Computed values

Si(111), with one H on each top Si atom, etch step (*Si)2SiF2 + F2(g) → (*Si)SiF3 + *SiF (F2 breaking the Si-Si back bond; once the site has reacted with 1 HF), 1.15 nm² cell by rev-vdW-DF2//r2SCAN+rVV10 (remark: not checked against measurements; a ligand bridges two atoms, which the equation doesn't show; other bonds change too) -> reaction energy relative to the separated reactants -5.62 eV
Al3Sc (Pm-3m), point defect P_i, p(PH3) = p(H2) = 1 bar, assuming no compound formation by PBEsol on rescaled r2SCAN geometries (remark: not checked against measurements) -> log10 of the equilibrium concentration of dissolved P in atoms per host atom at 100 °C -23.0, log10 of the equilibrium concentration of dissolved P in atoms per host atom at 400 °C -12.3, log10 of the equilibrium concentration of dissolved P in atoms per host atom at 800 °C -7.1
gas-phase reaction SnCl2 + H2O → SnCl(OH) + HCl by ωB97M-V//PBE0-D3(BJ) (remark: not checked against measurements) -> reaction enthalpy at 298 K 51.2 kJ mol⁻¹, ΔG (298 K, 1 bar) 52 kJ mol⁻¹, ΔG (500 K, 1 bar) 52 kJ mol⁻¹, ΔG (700 K, 1 bar) 52 kJ mol⁻¹
gaseous MoOBr2 by ωB97M-V//ωB97X-D3(BJ) (remark: the singlet is spin-contaminated, so the true gap may be twice this) -> singlet–triplet splitting E(S) − E(T) 28.1 kJ mol⁻¹
underdense amorphous InGaZnO4 of density 4.75 g/cm³, O atom (bonded to 1 In and 2 Ga at 1.83 to 2.23 Å), melt-quench model no. 6, without defects by r²SCAN (remark: such values missed their lab check; a learned potential made the glass) -> C_Q (e²qQ/h) of ¹⁷O 5.57 MHz, EFG asymmetry parameter η 0.34
the aqueous cleavage of the Zn-O bond of Zn(OH)(H2O)2-OIn(OH)2(H2O) (a cluster model of an oxide of In, Ga, Zn or Sn, such as IGZO or ITO) by acid hydrolysis with H3O⁺, 3 further explicit waters, etchant at 1 mol/L, hydrolysis by PBE0-D3(BJ)/SMD//B3LYP-D4 (remark: this method missed its lab check; the metal has fewer neighbors than in many solids, so may react far more easily than its film; the metal may hold too few waters; ωB97M-V's barriers on metals are below measured ones; forms with a further bridge, which can be much lower, were left out) -> ΔG‡(25 °C, largest rise from reactants or any earlier minimum) 26.8 kJ mol⁻¹, log10 of the per-bond transition state theory rate in s⁻¹ at 25 °C in 1 M etchant 8.1
NH2 adsorbate on a bare α-MoO3(010) slab, molecular adsorbate, areal density 0.77 nm⁻² by RPBE-D3//r2SCAN+rVV10 (remark: not checked against measurements) -> ΔE_ads (negative means binding) -0.76 eV
α-quartz SiO2(0001) surface with 9.7 geminal OH groups per nm², etch step (*O)2SiF2 + FNO(g) → (*O)SiF3 + *ONO (FNO breaking the Si-O back bond), A_cell = 1.44 nm² by r2SCAN+rVV10 (remark: this method missed its lab check on barriers; a lower path may exist) -> intrinsic activation barrier (referenced to the adsorbed reactants) 0.94 eV, TS energy relative to isolated reactants 0.47 eV, energy barrier for the reverse reaction 0.14 eV
gaseous SnCl4(PH3), name: tetrachloro(phosphine)tin by ωB97M-V//ωB97X-D3(BJ) (remark: DFT may falsely share the charge between the ion's pieces) -> energy of the optimised cation (weakly bound fragments) relative to the cation at the neutral geometry -1.35 eV
vapor-phase elimination of atomic F from BF(NH2)2 to give B(NH2)2 by ωB97M-V//ωB97X-D3(BJ) (remark: not checked against measurements) -> BDE at 0 K 7.27 eV
isolated slab with 6 metal-atom layers built from bulk P42/nmc Hf0.5Zr0.5O2 in the (001) orientation, hkl relative to a 3.6 Å × 3.6 Å × 5.2 Å cell, alternating Hf and Zr cation planes, each surface covered with 2 H2O per 26 Å² cell by r2SCAN+rVV10 (remark: not checked against measurements; it may have no barrier to the lower form; only metastable) -> surface stress σs parallel to the 5.06 Å side of the cell (+ tensile, − compressive) -2.63 N/m, surface stress f⊥ (perpendicular to the 5.06 Å cell edge, positive for tension) 0.48 N/m, shear surface stress along the 5.06 Å cell edge (absolute value) 1.49 N/m
amorphous mixed oxide of indium, gallium and zinc in the atomic proportions 1:2:1, In atom (bonded to 5 O; 3.37 Å from the defect) at interstitial H (charge -1; as a hydroxyl; nearest metals Ga at 2.4 Å, In at 2.5 Å, Ga at 3.0 Å, In at 3.3 Å and Ga at 3.3 Å) by r²SCAN (remark: such values missed their lab check, which had only other elements; a learned potential made the glass; metals trap two of the electrons, and in HSE06 such forms are almost never as stable as charge +1; includes a lasting rearrangement of the glass) -> indium-115 quadrupolar coupling C_Q -162 MHz, EFG asymmetry parameter η 0.79
bare Ru(0001) slab, inhibitor layer of iodoethane (bound by EtI → C2H4* + I* + ½ H2), in-plane cell area 1.57 nm² by optB88-vdW//r2SCAN+rVV10 (remark: r2SCAN+rVV10 missed its lab check on layers' densities and losses; the first product reacted further) -> reaction energy per newly adsorbed molecule as the surface density rises from 0 to 0.6 molecules/nm² -2.70 eV, reaction energy per newly adsorbed molecule as the surface density rises from 0.6 to 1.3 molecules/nm² -2.59 eV, reaction energy per newly adsorbed molecule as the surface density rises from 1.3 to 1.9 molecules/nm² -2.53 eV, reaction energy per newly adsorbed molecule as the surface density rises from 1.9 to 2.5 molecules/nm² -2.57 eV, reaction energy per newly adsorbed molecule as the surface density rises from 2.5 to 3.2 molecules/nm² -0.64 eV
gaseous RuBr2, name: ruthenium dibromide by binary-encounter-Bethe (BEB) theory on Hartree-Fock orbitals with an ωB97M-V threshold (remark: not checked against measurements; Hartree-Fock's electronic state may differ from DFT's) -> total EI cross section (10 eV) 0.0146 Å², total EI cross section (12 eV) 0.559 Å², total EI cross section (15 eV) 2.71 Å², total EI cross section (20 eV) 5.86 Å², total EI cross section (30 eV) 9.59 Å², total EI cross section (50 eV) 12.2 Å²
gas-phase reaction RhCl3 + NH3 → RhCl2(NH2) + HCl by CCSD(T)//PBE0-D3(BJ) (remark: not checked against measurements; a ground state's spin is unsure) -> reaction enthalpy at 298 K -10.5 kJ mol⁻¹
ZnH(CH3)···BH2CH3 product complex formed by gas-phase ligand exchange between Zn(CH3)2 and BH3, spin multiplicity 1 by r2SCAN-D4//ωB97X-D3(BJ) (remark: not checked against measurements) -> H − H(separated reactants) at 298 K -144.8 kJ mol⁻¹